Relaxed structures from a DFT study of interstitial Li in GaAlSb2 (P-4m2)

They can include metastable forms and reference structures, such as a clean host or a free molecule. Learned potentials proposed many of the starting structures, and made any amorphous part.

A periodic cell (Al12Ga12LiSb24, charge +1), relaxed in r2SCAN+rVV10:
49
Lattice="-4.3383 -8.6766 -6.1288 4.3383 -8.6766 6.1288 -8.6766 4.3383 6.1288" pbc="T T T"
Al -6.516 -6.513 -3.068
Al -2.17 -10.908 -2.995
Al -2.169 -6.411 -2.995
Sb -6.457 -4.318 -1.57
Sb -2.187 -13.052 -1.477
Sb -6.527 -8.653 -1.512
Sb -2.178 -8.661 -1.536
Sb -2.174 -4.262 -1.48
Ga -8.605 -4.32 -0.067
Ga 0.006 -12.994 0.011
Ga -4.355 -8.661 -0.002
Ga -4.348 -4.319 0.034
Ga 0.013 -4.323 0.019
Li -10.871 -4.318 1.424
Sb 0.006 -15.176 1.527
Sb -4.348 -10.826 1.519
Sb -0.018 -10.826 1.518
Sb -8.695 -6.489 1.516
Sb -4.35 -6.499 1.521
Sb -0.029 -6.495 1.521
Sb -8.693 -2.148 1.516
Sb -4.348 -2.147 1.535
Sb 0 -2.142 1.536
Al 2.15 -6.486 3.044
Al -6.52 -10.804 3.058
Al -2.185 -10.801 3.061
Al -6.519 -6.473 3.063
Al -2.19 -6.49 3.075
Al -6.521 -2.161 3.073
Al -2.18 -2.135 3.08
Sb -6.524 -12.985 4.585
Sb -2.196 -8.653 4.614
Sb 2.09 -8.655 4.572
Sb -6.529 -8.642 4.593
Sb -6.513 -4.32 4.606
Sb -2.18 -4.315 4.594
Sb -6.525 0.012 4.597
Ga 4.234 -8.662 6.059
Ga -4.371 -8.645 6.124
Ga -8.678 -4.321 6.123
Ga -4.342 -4.316 6.125
Ga -0.039 -4.321 6.144
Ga -4.367 0.009 6.126
Ga -0.044 -8.657 6.155
Sb -4.342 -6.482 7.649
Sb -4.352 -2.153 7.649
Sb -0.014 -6.486 7.66
Al -6.518 -6.485 9.174
Al -2.183 -6.496 9.202

A periodic cell (Al12Ga12LiSb24, charge +1), relaxed in r2SCAN+rVV10:
49
Lattice="-4.3383 -8.6766 -6.1288 4.3383 -8.6766 6.1288 -8.6766 4.3383 6.1288" pbc="T T T"
Li -4.336 -8.676 -3.07
Al -6.524 -6.492 -3.064
Sb -2.184 -13.019 -1.53
Sb -6.574 -8.677 -1.49
Sb -2.106 -8.678 -1.481
Sb -6.505 -4.334 -1.527
Sb -2.188 -4.34 -1.536
Ga -4.343 -8.68 0.02
Ga -8.676 -4.335 -0.008
Ga -4.344 -4.337 0.003
Sb 0 -15.124 1.479
Sb -4.338 -10.854 1.52
Sb 0 -10.848 1.543
Sb -8.668 -6.493 1.523
Sb -4.337 -6.502 1.515
Sb 0.003 -6.51 1.544
Sb -8.67 -2.174 1.513
Sb -4.335 -2.168 1.51
Sb 0 -2.229 1.48
Al -6.504 -10.847 3.065
Al -2.179 -10.841 3.072
Al -10.831 -6.518 3.064
Al -6.499 -6.514 3.063
Al -2.18 -6.512 3.07
Al -10.829 -2.164 3.059
Al -6.502 -2.172 3.053
Al -2.184 -2.186 3.065
Sb -6.503 -13.012 4.6
Sb -6.486 -8.68 4.594
Sb -2.171 -8.676 4.603
Sb 2.16 -8.683 4.604
Sb -6.488 -4.338 4.585
Sb -2.163 -4.344 4.603
Sb -6.506 0.003 4.576
Ga -4.332 -8.677 6.136
Ga -0.006 -8.677 6.127
Ga -8.671 -8.602 6.07
Ga -4.332 -4.346 6.125
Ga -0.005 -4.342 6.136
Ga -8.68 -0.076 6.073
Ga -8.592 -4.34 6.177
Ga -4.415 -0.006 6.188
Sb -4.332 -6.509 7.644
Sb -0.003 -6.513 7.644
Sb -4.335 -2.192 7.658
Al -6.49 -6.507 9.193
Al -2.17 -6.493 9.187
Al -6.495 -2.177 9.203
Ga -4.339 -4.337 12.236

A periodic cell (Al12Ga12LiSb24, charge +1), relaxed in r2SCAN+rVV10:
49
Lattice="-4.3383 -8.6766 -6.1288 4.3383 -8.6766 6.1288 -8.6766 4.3383 6.1288" pbc="T T T"
Al -2.171 -10.849 -3.069
Al -6.502 -6.503 -3.065
Sb -2.169 -13.01 -1.534
Sb -6.5 -8.678 -1.543
Sb -2.174 -8.673 -1.546
Sb -6.504 -4.334 -1.54
Sb -2.173 -4.339 -1.544
Ga -4.33 -13.013 -0.002
Ga -0.01 -13.014 0.001
Ga -8.666 -8.662 -0.025
Ga -4.336 -8.677 -0.011
Ga -0.03 -8.689 -0.006
Ga -8.671 -4.333 -0.022
Ga -4.338 -4.32 -0.018
Ga -0.023 -4.317 -0.008
Sb -0.001 -15.182 1.515
Sb -4.329 -10.843 1.505
Sb 0.002 -10.848 1.517
Sb -8.699 -6.504 1.494
Sb -4.334 -6.496 1.487
Sb -8.695 -2.169 1.497
Sb -4.33 -2.162 1.506
Sb 0.004 -2.161 1.515
Sb -0.057 -6.499 1.56
Al -6.514 -6.572 2.995
Al -6.515 -2.174 3.006
Al -2.168 -2.164 3.05
Al -6.453 -10.851 3.097
Al -2.169 -10.847 3.056
Al -2.236 -6.506 3.11
Al 2.165 -6.511 3.084
Al -10.85 -2.168 3.053
Sb -6.528 -4.393 4.538
Sb -6.519 0.047 4.535
Sb -6.518 -13.024 4.608
Sb -6.52 -8.675 4.605
Sb -2.168 -8.688 4.601
Sb 2.167 -8.684 4.599
Sb -2.159 -4.319 4.598
Ga -4.34 -8.679 6.112
Ga -0.002 -8.67 6.122
Ga 4.327 -8.67 6.128
Ga -4.328 -4.348 6.11
Li -6.507 -2.172 6.096
Sb -4.356 -6.511 7.625
Sb 0.017 -6.505 7.635
Sb -4.297 -2.164 7.683
Al -2.171 -6.449 9.127
Al -6.508 -6.504 9.189

A periodic cell (Al12Ga12LiSb24, charge +1), relaxed in r2SCAN+rVV10:
49
Lattice="-4.3383 -8.6766 -6.1288 4.3383 -8.6766 6.1288 -8.6766 4.3383 6.1288" pbc="T T T"
Al -6.491 -6.538 -3.091
Sb -2.149 -13.052 -1.565
Sb -6.533 -8.707 -1.56
Sb -2.171 -8.705 -1.577
Sb -6.524 -4.373 -1.555
Sb -2.164 -4.37 -1.552
Ga -4.345 -8.79 -0.082
Ga -4.347 -4.375 -0.053
Ga -4.255 -13.059 0.024
Ga -0.077 -8.721 0.031
Ga -8.688 -4.375 -0.029
Sb -4.351 -6.603 1.449
Sb 0.006 -15.224 1.49
Sb -4.342 -10.887 1.517
Sb 0.004 -10.904 1.503
Sb -8.682 -6.542 1.485
Sb 0.005 -6.531 1.497
Sb -8.679 -2.212 1.49
Sb -4.342 -2.151 1.453
Sb 0.002 -2.211 1.492
Al -6.522 -10.887 3.048
Al -2.162 -10.882 3.043
Al -6.531 -6.56 3.038
Al -10.845 -6.545 3.034
Al -2.165 -6.546 3.033
Li -4.315 -4.379 3.033
Al -10.846 -2.188 3.032
Al -6.52 -2.191 3.038
Al -2.159 -2.195 3.035
Sb -6.515 -13.054 4.578
Sb -6.504 -8.717 4.578
Sb -2.189 -8.711 4.57
Sb 2.19 -8.713 4.571
Sb -6.575 -4.375 4.61
Sb -2.107 -4.37 4.624
Sb -6.508 -0.033 4.578
Ga 0.003 -8.642 6.043
Ga -8.671 -8.722 6.101
Ga -4.345 -8.719 6.111
Ga -4.345 -4.38 6.121
Ga -8.677 -0.033 6.098
Ga -4.349 -0.037 6.111
Ga -8.671 4.298 6.114
Sb -4.34 -6.554 7.623
Sb -0.002 -6.55 7.648
Sb -4.34 -2.205 7.62
Al -6.504 -6.541 9.171
Al -2.182 -6.542 9.175
Al -6.503 -2.209 9.168

A periodic cell (Al12Ga12LiSb24, charge +1), relaxed in r2SCAN+rVV10:
49
Lattice="-4.3383 -8.6766 -6.1288 4.3383 -8.6766 6.1288 -8.6766 4.3383 6.1288" pbc="T T T"
Al -6.462 -6.518 -3.032
Sb -2.168 -13.022 -1.547
Sb -6.525 -8.69 -1.52
Sb -2.177 -8.676 -1.544
Sb -2.176 -4.361 -1.524
Sb -6.521 -4.344 -1.521
Ga -0.008 -13.027 -0.011
Ga -4.341 -8.677 -0.018
Ga -8.693 -4.342 -0.001
Ga -4.345 -4.348 -0.009
Ga -0.006 -4.338 -0.01
Ga -0.003 -0.01 0.002
Sb 0.001 -15.19 1.506
Sb -4.363 -10.849 1.497
Sb -0.006 -10.846 1.485
Sb -8.684 -6.51 1.513
Sb -4.362 -6.516 1.502
Sb 0.014 -6.512 1.495
Sb -8.679 -2.17 1.508
Sb -4.362 -2.177 1.5
Sb 0.007 -2.179 1.51
Al -2.179 -10.915 3.003
Al -2.169 -6.517 2.998
Al -10.849 -2.173 3.049
Al -2.181 -2.123 3.009
Al -6.515 -10.851 3.059
Al 2.089 -10.857 3.111
Al -10.847 -6.507 3.06
Al -6.52 -6.514 3.053
Al -6.518 -2.17 3.058
Sb -2.168 -8.729 4.533
Sb -2.182 -4.308 4.543
Sb -6.518 -13.01 4.599
Sb -6.518 -8.68 4.585
Sb 2.172 -8.666 4.599
Sb -6.522 -4.346 4.581
Sb -6.516 -0.009 4.595
Ga -4.355 -8.688 6.106
Ga 0.015 -8.687 6.114
Li -2.208 -6.522 6.141
Ga -8.689 -4.334 6.104
Ga -4.37 -4.327 6.119
Ga 0.01 -4.333 6.109
Ga -4.358 0.002 6.129
Sb -4.339 -2.169 7.641
Sb -4.413 -6.511 7.688
Sb 0.039 -6.506 7.678
Al -2.181 -6.508 9.217
Al -6.509 -2.172 9.178

A periodic cell (Al24Ga24LiSb48, charge +1), relaxed in r2SCAN+rVV10:
97
Lattice="8.6766 0 -12.2576 4.3383 13.0149 -6.1288 8.6766 4.3383 12.2576" pbc="T T T"
Al 10.842 10.852 -15.315
Sb 10.847 8.677 -13.786
Sb 10.841 13.017 -13.779
Sb 15.185 13.014 -13.795
Ga 8.684 4.349 -12.267
Ga 13.007 13.016 -12.263
Ga 12.997 8.671 -12.245
Sb 8.686 2.172 -10.736
Sb 8.68 6.508 -10.736
Sb 13.018 6.502 -10.729
Sb 8.678 10.842 -10.738
Sb 13.026 10.847 -10.741
Sb 17.349 15.178 -10.74
Al 6.507 2.164 -9.19
Al 10.846 6.528 -9.199
Al 10.852 10.833 -9.211
Al 15.189 10.844 -9.192
Al 10.853 2.253 -9.133
Sb 6.507 4.336 -7.657
Sb 6.508 8.668 -7.659
Sb 15.186 8.676 -7.653
Sb 6.511 13.016 -7.672
Sb 10.906 13.015 -7.69
Sb 15.194 13.015 -7.655
Sb 10.848 4.397 -7.61
Sb 10.851 8.686 -7.649
Ga 8.764 13.013 -6.19
Ga 8.659 4.344 -6.118
Ga 13.037 4.343 -6.113
Ga 4.346 8.668 -6.137
Ga 8.673 8.668 -6.142
Ga 13.02 8.679 -6.131
Ga 13.041 13.016 -6.113
Ga 17.356 13.015 -6.126
Li 6.498 13.016 -4.697
Sb 4.34 2.168 -4.612
Sb 8.683 2.169 -4.612
Sb 4.339 6.506 -4.61
Sb 8.676 6.512 -4.602
Sb 13.014 6.516 -4.604
Sb 4.345 10.843 -4.603
Sb 8.675 10.841 -4.607
Sb 13.016 10.843 -4.604
Sb 17.353 10.846 -4.607
Sb 13.018 15.188 -4.603
Sb 17.354 15.182 -4.604
Al 6.51 2.183 -3.081
Al 10.846 2.168 -3.064
Al 6.505 6.49 -3.072
Al 10.846 6.509 -3.064
Al 15.187 6.53 -3.075
Al 15.187 10.847 -3.063
Al 10.852 10.85 -3.058
Al 10.852 15.178 -3.059
Al 15.187 15.185 -3.059
Al 6.512 10.76 -3.003
Sb 15.127 4.337 -1.566
Sb 2.17 4.344 -1.53
Sb 6.51 4.333 -1.521
Sb 10.838 4.339 -1.528
Sb 6.51 8.618 -1.478
Sb 10.849 8.677 -1.525
Sb 15.186 8.682 -1.518
Sb 10.854 13.014 -1.52
Sb 15.187 13.014 -1.524
Ga 17.268 4.336 -0.064
Ga 4.334 4.35 -0.013
Ga 8.677 4.339 0.002
Ga 12.992 4.339 0.012
Ga 8.699 8.672 0.019
Ga 13.016 8.68 0.001
Ga 8.687 13.011 -0.006
Ga 13.024 13.013 0.002
Ga 17.355 13.013 -0.005
Ga 17.349 17.35 0.003
Sb 4.338 2.174 1.518
Sb 8.685 6.501 1.53
Sb 13.019 6.511 1.523
Sb 8.679 10.85 1.522
Sb 13.014 10.846 1.522
Sb 13.018 15.183 1.519
Al 10.847 15.159 3.05
Al 6.513 6.509 3.065
Al 10.853 6.506 3.07
Al 10.849 10.845 3.065
Al 15.185 10.838 3.056
Al 15.186 15.168 3.057
Sb 6.511 4.337 4.601
Sb 10.848 4.338 4.608
Sb 10.845 8.677 4.605
Sb 10.848 13.01 4.611
Ga 8.678 4.338 6.126
Ga 8.678 8.68 6.128
Ga 13.013 8.677 6.123
Sb 8.679 6.508 7.646
Al 10.848 6.524 9.182
Al 10.846 10.851 9.185

A periodic cell (Al12Ga12LiSb24, charge +1), relaxed in r2SCAN+rVV10 with forces of up to 0.29 eV/Å left:
49
Lattice="-4.3383 -8.6766 -6.1288 4.3383 -8.6766 6.1288 -8.6766 4.3383 6.1288" pbc="T T T"
Al -6.486 -6.484 -3.084
Sb -2.131 -12.996 -1.564
Sb -6.471 -8.654 -1.558
Sb -2.125 -8.672 -1.566
Sb -6.468 -4.317 -1.557
Sb -2.135 -4.325 -1.58
Ga -4.303 -12.987 -0.021
Ga -4.303 -8.678 -0.042
Ga -8.626 -8.649 -0.016
Ga -8.631 -4.287 -0.021
Ga -4.293 -4.294 -0.047
Sb -4.23 -6.484 1.435
Sb -0.021 -2.173 1.439
Sb 0.037 -15.246 1.521
Sb -4.298 -10.823 1.492
Sb 0.042 -10.848 1.499
Sb -8.628 -6.469 1.504
Sb 0.043 -6.468 1.502
Sb -8.629 -2.122 1.486
Sb -4.306 -2.144 1.49
Al -6.465 -10.802 3.031
Al -2.141 -10.826 3.04
Al -10.896 -6.485 2.963
Al -2.12 -6.483 3.049
Al -6.364 -6.447 2.974
Al -10.786 -2.157 3.029
Al -6.469 -2.114 3.034
Al -2.15 -2.143 3.038
Li -8.605 -6.687 4.535
Sb -6.454 -12.966 4.573
Sb -2.124 -8.655 4.567
Sb 2.193 -8.661 4.556
Sb -6.453 -8.63 4.573
Sb -6.45 -4.299 4.568
Sb -2.12 -4.309 4.566
Sb -6.448 0.051 4.571
Ga 0.037 -8.656 6.1
Ga -4.279 -8.625 6.108
Ga -8.629 -4.285 6.134
Ga -4.276 -4.31 6.106
Ga -8.638 -0.002 6.057
Ga -8.632 -8.764 6.168
Sb -4.28 -6.467 7.624
Sb 0.047 -6.485 7.608
Sb -4.286 -2.14 7.617
Al -6.449 -6.491 9.153
Al -2.111 -6.455 9.165
Al -6.45 -2.156 9.154
Ga -4.305 -4.343 12.186

A periodic cell (Al12Ga12LiSb24, charge +1), relaxed in HSE06:
49
Lattice="-4.3383 -8.6766 -6.1288 4.3383 -8.6766 6.1288 -8.6766 4.3383 6.1288" pbc="T T T"
Al -6.516 -6.513 -3.066
Al -2.17 -10.908 -2.994
Al -2.168 -6.411 -2.997
Sb -6.457 -4.317 -1.576
Sb -2.187 -13.054 -1.483
Sb -6.528 -8.656 -1.518
Sb -2.177 -8.66 -1.543
Sb -2.175 -4.265 -1.486
Ga -8.605 -4.32 -0.067
Ga 0.006 -12.993 0.011
Ga -4.356 -8.661 -0.003
Ga -4.348 -4.318 0.035
Ga 0.013 -4.322 0.019
Li -10.871 -4.318 1.424
Sb 0.004 -15.176 1.533
Sb -4.35 -10.825 1.525
Sb -0.017 -10.825 1.524
Sb -8.696 -6.489 1.523
Sb -4.348 -6.499 1.527
Sb -0.031 -6.495 1.528
Sb -8.691 -2.148 1.521
Sb -4.349 -2.146 1.541
Sb 0.002 -2.142 1.541
Al 2.15 -6.487 3.042
Al -6.52 -10.804 3.059
Al -2.184 -10.802 3.059
Al -6.518 -6.473 3.061
Al -2.19 -6.49 3.077
Al -6.521 -2.162 3.075
Al -2.179 -2.135 3.078
Sb -6.524 -12.988 4.579
Sb -2.196 -8.655 4.608
Sb 2.09 -8.654 4.566
Sb -6.529 -8.641 4.587
Sb -6.514 -4.322 4.6
Sb -2.179 -4.314 4.588
Sb -6.526 0.013 4.591
Ga 4.234 -8.661 6.06
Ga -4.372 -8.644 6.125
Ga -8.678 -4.32 6.124
Ga -4.343 -4.315 6.125
Ga -0.039 -4.32 6.145
Ga -4.368 0.01 6.126
Ga -0.044 -8.656 6.155
Sb -4.344 -6.481 7.656
Sb -0.013 -6.486 7.666
Sb -4.35 -2.153 7.655
Al -6.518 -6.485 9.175
Al -2.182 -6.497 9.2

A periodic cell (Al12Ga12LiSb24, net moment 1 μB), relaxed in HSE06:
49
Lattice="-4.3383 -8.6766 -6.1288 4.3383 -8.6766 6.1288 -8.6766 4.3383 6.1288" pbc="T T T"
Al -6.518 -6.509 -3.073
Al -2.183 -10.921 -3.002
Al -2.178 -6.396 -2.997
Sb -2.191 -8.661 -1.555
Sb -6.43 -4.317 -1.598
Sb -2.176 -13.044 -1.478
Sb -6.539 -8.655 -1.527
Sb -2.16 -4.267 -1.478
Ga -4.351 -13.001 0.04
Ga 0.019 -12.992 0.028
Ga -4.37 -8.657 -0.006
Ga -8.566 -4.318 -0.049
Ga -4.327 -4.314 0.046
Ga 0.027 -4.323 0.041
Li -10.865 -4.318 1.43
Sb 0 -15.174 1.534
Sb -4.357 -10.812 1.527
Sb -0.02 -10.816 1.52
Sb -8.715 -6.505 1.529
Sb -4.363 -6.504 1.53
Sb -0.03 -6.5 1.527
Sb -8.713 -2.131 1.528
Sb -4.362 -2.131 1.542
Sb -0.011 -2.142 1.539
Al 2.149 -6.473 3.046
Al -6.524 -10.805 3.062
Al -2.181 -10.804 3.05
Al -6.532 -6.482 3.062
Al -2.193 -6.487 3.071
Al -6.532 -2.146 3.067
Al -2.188 -2.144 3.078
Sb -6.503 -12.992 4.576
Sb -2.205 -8.655 4.601
Sb 2.088 -8.66 4.551
Sb -6.529 -8.648 4.59
Sb -6.505 -4.314 4.579
Sb -2.161 -4.318 4.59
Sb -6.527 0.012 4.598
Ga -0.048 -8.657 6.141
Ga 4.244 -8.658 6.057
Ga -4.375 -8.646 6.131
Ga -8.673 -4.318 6.11
Ga -4.329 -4.315 6.131
Ga -4.371 0.01 6.133
Sb -4.349 -6.493 7.653
Sb -0.023 -6.506 7.67
Sb -4.357 -2.141 7.656
Al -6.52 -6.502 9.173
Al -2.187 -6.506 9.201

A periodic cell (Al12Ga12LiSb24, charge +1), relaxed in DD-RSH-CAM:
49
Lattice="-4.3383 -8.6766 -6.1288 4.3383 -8.6766 6.1288 -8.6766 4.3383 6.1288" pbc="T T T"
Al -6.517 -6.513 -3.066
Al -2.17 -10.908 -2.994
Al -2.169 -6.411 -2.997
Sb -2.177 -8.66 -1.551
Sb -6.456 -4.317 -1.585
Sb -2.187 -13.054 -1.491
Sb -6.528 -8.655 -1.526
Sb -2.175 -4.264 -1.495
Ga -8.605 -4.32 -0.067
Ga 0.006 -12.994 0.011
Ga -4.355 -8.661 -0.003
Ga -4.348 -4.318 0.035
Ga 0.013 -4.323 0.019
Li -10.871 -4.318 1.424
Sb 0.004 -15.176 1.542
Sb -4.35 -10.825 1.534
Sb -0.017 -10.825 1.533
Sb -8.697 -6.489 1.532
Sb -4.348 -6.499 1.536
Sb -0.031 -6.495 1.537
Sb -8.691 -2.148 1.53
Sb 0.002 -2.142 1.55
Sb -4.349 -2.146 1.55
Al 2.15 -6.486 3.042
Al -6.521 -10.804 3.059
Al -2.184 -10.802 3.059
Al -6.518 -6.473 3.061
Al -2.19 -6.49 3.077
Al -6.521 -2.162 3.075
Al -2.179 -2.135 3.078
Sb -6.524 -12.987 4.57
Sb -2.196 -8.655 4.6
Sb 2.09 -8.654 4.557
Sb -6.529 -8.641 4.579
Sb -6.514 -4.322 4.591
Sb -2.179 -4.314 4.579
Sb -6.525 0.013 4.582
Ga 4.234 -8.661 6.059
Ga -4.372 -8.644 6.125
Ga -8.678 -4.32 6.124
Ga -4.342 -4.315 6.125
Ga -0.038 -4.32 6.145
Ga -4.367 0.01 6.126
Ga -0.043 -8.656 6.155
Sb -4.344 -6.481 7.665
Sb -0.013 -6.486 7.675
Sb -4.35 -2.153 7.664
Al -6.518 -6.485 9.175
Al -2.182 -6.497 9.2

A periodic cell (Al12Ga12LiSb24, net moment 1 μB), relaxed in DD-RSH-CAM:
49
Lattice="-4.3383 -8.6766 -6.1288 4.3383 -8.6766 6.1288 -8.6766 4.3383 6.1288" pbc="T T T"
Al -6.518 -6.511 -3.074
Al -2.183 -10.921 -3
Al -2.178 -6.396 -2.997
Sb -2.192 -8.661 -1.562
Sb -6.428 -4.317 -1.606
Sb -2.175 -13.047 -1.484
Sb -6.539 -8.656 -1.534
Sb -2.159 -4.265 -1.484
Ga -8.564 -4.319 -0.052
Ga -4.351 -13.001 0.04
Ga 0.021 -12.994 0.029
Ga -4.37 -8.658 -0.006
Ga -4.326 -4.314 0.047
Ga 0.03 -4.321 0.042
Li -10.866 -4.318 1.433
Sb 0.001 -15.179 1.542
Sb -4.358 -10.812 1.535
Sb -0.021 -10.816 1.527
Sb -8.716 -6.5 1.536
Sb -4.363 -6.505 1.537
Sb -0.033 -6.501 1.535
Sb -8.713 -2.136 1.535
Sb -4.362 -2.132 1.549
Sb -0.011 -2.138 1.548
Al -2.182 -10.803 3.05
Al 2.149 -6.473 3.044
Al -6.524 -10.805 3.062
Al -6.532 -6.48 3.061
Al -2.194 -6.487 3.072
Al -6.532 -2.148 3.066
Al -2.189 -2.143 3.078
Sb 2.084 -8.659 4.542
Sb -6.503 -12.991 4.574
Sb -2.205 -8.655 4.593
Sb -6.528 -8.646 4.58
Sb -6.506 -4.315 4.575
Sb -2.16 -4.317 4.583
Sb -6.527 0.011 4.589
Ga -0.049 -8.657 6.142
Ga 4.242 -8.659 6.054
Ga -4.373 -8.648 6.13
Ga -8.675 -4.318 6.109
Ga -4.328 -4.315 6.13
Ga -4.37 0.012 6.133
Sb -4.348 -6.492 7.66
Sb -0.024 -6.505 7.678
Sb -4.356 -2.143 7.663
Al -6.52 -6.501 9.171
Al -2.186 -6.505 9.202
